{"compound": "β-Si3N4(0001) surface terminated with 6.0 Si-H and 6.0 NH groups per nm²", "system": "reaction Si-H* + HfCl4 → Si-Cl* + HfHCl3, 1.50 nm² supercell, gas pressure 10 Pa", "method": "transition-state theory on r2SCAN+rVV10", "remark": "not checked against measurements", "−kB d ln k_des/d(1/T) of the gaseous product at 250 °C [eV]": 0.63, "log10 of the product desorption prefactor in s⁻¹ (250 °C)": 17.5, "log10 of the rate coefficient for desorption of the gaseous product in s⁻¹ at 250 °C": 11.4}
{"compound": "amorphous Ta2O5 with 4.7×10¹⁴ OH/cm²", "system": "reaction O-H* + MoO2(acac)2 → O-MoO2(acac)* + Hacac (MoO2(acac)2 = bis(acetylacetonato)dioxomolybdenum), 1.27 nm² supercell, gas pressure 10 Pa", "method": "transition-state theory on optB88-vdW//r2SCAN+rVV10", "remark": "not checked against measurements; one patch of a glass that a learned potential made; the slab has a lower form", "−kB d ln k_des/d(1/T) of the gaseous product at 250 °C [eV]": 1.12, "log10 of the rate coefficient for desorption of the gaseous product in s⁻¹ at 250 °C": 7.7}
{"compound": "NH2/OH/NH-terminated amorphous Si2N2O (1.7, 3.4 and 3.4 groups/nm², respectively)", "system": "reaction O-H* + SiHCl3 → O-SiHCl2* + HCl, 1.18 nm² supercell, gas pressure 10 Pa", "method": "transition-state theory on r2SCAN+rVV10", "remark": "not checked against measurements; its edge-sharing tetrahedra may be unusually reactive; one patch of a glass that a learned potential made; the adsorbed by-product has given its proton to another atom; the slab has a lower form", "−kB d ln k_des/d(1/T) of the gaseous product at 250 °C [eV]": 0.67, "log10 of the product desorption prefactor in s⁻¹ (250 °C)": 16.0, "log10 of the rate coefficient for desorption of the gaseous product in s⁻¹ at 250 °C": 9.6}
{"compound": "AlN(0001) with θ(NH2) = 0.75 and θ(NH3) = 0.25 per top-layer Al atom", "system": "reaction N-H* + HfCp2Me2 → N-Hf(C5H5)2Me* + CH4 (HfCp2Me2 = bis(cyclopentadienyl)dimethylhafnium), 1.00 nm² supercell, gas pressure 10 Pa", "method": "transition-state theory on r2SCAN+rVV10", "remark": "not checked against measurements; the polar slab has an unscreened field; with estimated vibrations", "−kB d ln k_des/d(1/T) of the gaseous product at 250 °C [eV]": 0.19, "log10 of the product desorption prefactor in s⁻¹ (250 °C)": 14.1, "log10 of the rate coefficient for desorption of the gaseous product in s⁻¹ at 250 °C": 12.3}
{"compound": "amorphous Al2O3 with 7.2×10¹⁴ OH/cm²", "system": "reaction OH* + CF3C2H4SH → C3H4F3S* + H2O, 1.11 nm² supercell, gas pressure 10 Pa", "method": "transition-state theory on optB88-vdW//r2SCAN+rVV10", "remark": "not checked against measurements; one patch of a glass that a learned potential made; the slab has a lower form", "−kB d ln k_des/d(1/T) of the gaseous product at 250 °C [eV]": 0.76, "log10 of the rate coefficient for desorption of the gaseous product in s⁻¹ at 250 °C": 8.3}
{"compound": "amorphous TiO2 with 4.1×10¹⁴ OH/cm²", "system": "reaction OH* + EtOH → OEt* + H2O (EtOH = ethanol), 1.46 nm² supercell, gas pressure 10 Pa", "method": "transition-state theory on rev-vdW-DF2//r2SCAN+rVV10", "remark": "not checked against measurements; one patch of a glass that a learned potential made", "−kB d ln k_des/d(1/T) of the gaseous product at 250 °C [eV]": 0.52, "log10 of the rate coefficient for desorption of the gaseous product in s⁻¹ at 250 °C": 11.0}
{"compound": "OH-covered Cu2O(100) (5.6 bridging OH per nm²), a model for native Cu oxide", "system": "reaction O-H* + WF6 → O-WF5* + HF, 1.43 nm² supercell, gas pressure 10 Pa", "method": "transition-state theory on rev-vdW-DF2//r2SCAN+rVV10", "remark": "not checked against measurements", "−kB d ln k_des/d(1/T) of the gaseous product at 250 °C [eV]": 0.44, "log10 of the rate coefficient for desorption of the gaseous product in s⁻¹ at 250 °C": 11.3}
{"compound": "amorphous SiO2 with 4.1×10¹⁴ OH/cm²", "system": "reaction Mo(CO)6 → Mo(CO)5* + CO at a full inhibitor layer of 2,2,6,6-tetramethyl-3,5-heptanedione (enol) (bound by Hthd + OH* → C11H19O2* + H2O; 1.4 per nm²), less one molecule per cell,, 1.45 nm² supercell, gas pressure 10 Pa", "method": "transition-state theory on rev-vdW-DF2//r2SCAN+rVV10", "remark": "not checked against measurements; one patch of a glass that a learned potential made; the slab has a lower form; with estimated vibrations", "−kB d ln k_des/d(1/T) of the gaseous product at 250 °C [eV]": 0.17, "log10 of the rate coefficient for desorption of the gaseous product in s⁻¹ at 250 °C": 11.9}